compound & system & method & remark & result \\
\hline
Ga vacancy with added H near the interface of amorphous SiO2 on amorphous InGaZnO4 (model 2) & at a depth of 2.4 Å in amorphous InGaZnO$_{4}$ from interface 1 & TASK & one site in one model; a metastable level in HSE06; the glass itself may hold the carrier; includes a wider rearrangement of the stack; its depth differs with its charge; the same calculation in HSE06 missed its lab check & E(-1/-2) − E$_{V}$, with E$_{V}$ of amorphous InGaZnO$_{4}$ 0.57 eV \\
O vacancy with added N near the amorphous Al$_{2}$O$_{3}$/amorphous InGaZnO$_{4}$ interface & at a depth of 1.6 Å in amorphous InGaZnO$_{4}$ from interface 2 & r²SCAN & one site in one model; the glass itself may hold the carrier; includes a wider rearrangement of the stack; an unsure charge correction; the same calculation in HSE06 missed its lab check & E(+4/+3) − E$_{V}$, with E$_{V}$ of amorphous InGaZnO$_{4}$ 0.30 eV; E(+3/0) − E$_{V}$, with E$_{V}$ of amorphous InGaZnO$_{4}$ 0.82 eV; E(+3/-1) − E$_{V}$, with E$_{V}$ of amorphous InGaZnO$_{4}$ 0.82 eV \\
O vacancy with added H near the amorphous HfO$_{2}$/amorphous InGaZnO$_{4}$ interface & at a depth of 1.1 Å in amorphous HfO$_{2}$ from interface 1 & TASK & one site in one model; one charge is only metastable; the passivant doesn't stay bonded at the defect; a nearby site is lower; a lower state of another sort isn't counted; includes a wider rearrangement of the stack; its depth differs with its charge; the same calculation in HSE06 missed its lab check & E(+3/+2) − E$_{V}$, with E$_{V}$ of amorphous InGaZnO$_{4}$ 4.72 eV \\